Simulation summary

formula, space group, case, expt., method, remark, result
Sr3In2O5Se, P4/mmm, -, -, HSE, -, calculated minimum direct band gap 2.007 eV
Mg-Ti-Ag compound MgTiAg4, Cmmm, +1.5% axial strain along [100] at fixed cross-section, -, HSE12, -, calculated energy gap 0.00 eV
C11b MoGe2, -, "(100) biaxial strain, ε_∥ = +2.4%, ε_⊥ = 0", "unstrained MoGe2 (phase not stated): band gap 0 eV (metallic, no gap)", HSE, -, calculated energy gap 0.00 eV
ordered Mg0.5Zn0.5HfPt2, R-3m, +1.2% uniaxial strain parallel to [0001], -, r²SCAN, -, D(E) averaged from about 0.2 eV below to about 0.2 eV above E_F 0.464 states/eV per atom; energy difference ΔE with respect to the unstrained lattice 1.080 meV per atom; axial stress under uniaxial loading (tensile positive) 1.590 GPa
Co2Al3, P-3m1, "+2% biaxial strain in the (11-20) plane, other dimensions held", -, WC, -, D(E) averaged from about 0.2 eV below to about 0.2 eV above E_F 0.819 states/eV per atom
scandium cobalt silicide (Sc2CoSi2), C2/m, -, -, GGA-PBE, -, atomic volume 16.2 A^3/atom
ordered In0.5Ga0.5Sb0.5As0.5, Cm, -, -, r²SCAN, -, cell parameter a 14.37 Å; lattice parameter b 4.329 Å; lattice constant c 7.502 Å; ρ_calc 5.509 g cm⁻³; nearest-neighbor distance averaged over all atoms 2.574 Å; β angle of the conventional unit cell 100.1 °
Mg6PbO8, Fm-3m, -, -, GGA-PBEsol, -, lowest Γ-point phonon frequency excluding acoustic modes (imaginary reported as negative) 143.8 cm^-1
CoNi7Si2Ge2, Pm, +2% equibiaxial strain in (010), -, SG4, -, D(E) averaged from about 0.4 eV below to about 0.4 eV above E_F 0.447 states/eV per atom
copper niobium oxide (CuNbO3), C2/m, +1% uniaxial strain parallel to [001], -, PET-MAD-S 1.6 (machine-learned potential), -, energy difference ΔE with respect to the unstrained lattice 0.320 meV per atom; axial stress under uniaxial loading (tensile positive) 0.750 GPa
C2F6Te, P21/m, -, -, rev-vdW-DF2, -, mean Te-site bond distance (CN = 4) 2.197 Å
MgTiN2, P3m1, -, -, r²SCAN+rVV10, doubtful, conduction-band effective mass 1.37 mₑ
neodymium aluminum silicide (NdAlSi2), P-3m1, "(0001) biaxial strain, ε_∥ = +2.4%, ε_⊥ = 0", -, HISS, -, calculated energy gap 0.00 eV
Hf-Ru-Co compound Hf4Ru3Co, Pmmm, +0.5% equibiaxial strain in (001), -, GGA-PBEsol, -, D(E) averaged from about 0.2 eV below to about 0.2 eV above E_F 0.537 states/eV per atom; spin polarisation in the vicinity of the Fermi level 23.59 %; largest local spin magnetic moment μ_spin 0.549 μB; energy difference ΔE with respect to the unstrained lattice 0.770 meV per atom; mean biaxial stress (tension positive) 1.614 GPa
Sr-Ag-Pt compound Sr6AgPt, P3, -, -, PET-OMat-S (machine-learned potential), -, atomic volume 45.1 A^3/atom
scandium indium gallium selenide (ScInGa2Se6), Imm2, -, -, HSE, -, calculated minimum direct band gap 0.239 eV